At the MS-B86bl level, Y2CrN (space group R-3m, no. 166) (under biaxial strain of +1.5% in the (0001) plane) shows a volume of 21.2 Å³/atom.
At the PET-OMat-S (machine-learned potential) level, ordered Ca0.2Sr0.8Se0.6S0.4 (space group Cm, no. 8) (remark: without LO-TO splitting) shows a highest phonon wavenumber at q = 0 (without LO–TO splitting) of 219 cm^-1.